Simulation summary

## MnFe₂Co₈Ni in Cmm2, (010) slab, 5.2 Å thin film
MEAM (force field) results
γ_surf: 2.2 J m⁻²

## Ta₅W₄Zn in P4/mmm, (101) slab, 12.7 Å thin film
r2SCAN results
γ_surf: 3.4 J m⁻²